With r2SCAN+rVV10 on rescaled rev-vdW-DF2 geometries, we obtain for Ag in place of one Pd atom in the top plane of the Pd(111) surface (remark: the same calculation in rev-vdW-DF2 missed its lab check on pure metals) a substitutional energy of Ag at the Pd site (μ_Ag and μ_Pd from the pure solids) of -0.36 eV and an E_seg (vs. equivalent site 4.5 Å deep, negative when this site is preferred) of -0.29 eV.